[DFT-PBEsol] monoclinic Hf3ZrTa2N6 (No. 5): volume = 11.1 Å³ per atom
[DFT-r2SCAN] AuAsS (Pnma): volume = 22.7 Å³ per atom
[HSE12s] monoclinic RbTlCuAuI4 (No. 5), -1% [100] uniaxial strain: volume = 42.1 Å³ per atom
[rigid-ion Morse (force field)] hexagonal GdCuO2 (No. 194) (remark: doubtful: it relaxed to a cell whose proportions differ from the given one's by over 8%): volume = 15.8 Å³ per atom
[DFT-PBEsol] orthorhombic Cd7S4Se3 (No. 44): volume = 26.1 Å³ per atom
[DFT-HSE06] Cd3ZnSe3Te (Pm), -0.8% biaxial strain in the (010) plane: volume = 28.7 Å³ per atom
[DFT-PBEsol] cubic TiNiPtAl (No. 216): volume = 13.7 Å³ per atom
[rev-vdW-DF2] orthorhombic MgHfCuZn (No. 44) (remark: doubtful: the cell isn't fully relaxed): volume = 16.7 Å³ per atom
[DFT-r2SCAN] Ba4CaTe5 (I4/mmm), +0.8% biaxial strain in the (110) plane: volume = 42.6 Å³ per atom
[DFT-PBEsol] orthorhombic V3PdCu (No. 42) (remark: doubtful: it relaxed to a cell whose proportions differ from the given one's by over 8%): volume = 12.9 Å³ per atom
[TM] rhombohedral TlScF6 (No. 148), +3.6% [0001] uniaxial strain: volume = 14.3 Å³ per atom
[LAK] SbAlO2S (P4mm): volume = 15.1 Å³ per atom
[DFT-r2SCAN] rhombohedral NaLuAs2O6 (No. 146): volume = 13.4 Å³ per atom
[HISS+SOC] rhombohedral Ga5Al2SbAs6 (No. 160), +3% [11-20] uniaxial strain: volume = 23.7 Å³ per atom
[SOGGA11] monoclinic In3GaAs3Sb (No. 6), -0.75% [001] uniaxial strain: volume = 28.9 Å³ per atom
[CHGNet 0.3.0+D3(BJ) (machine-learned potential)] GaSF (R3m), at 8 GPa: volume = 16.8 Å³ per atom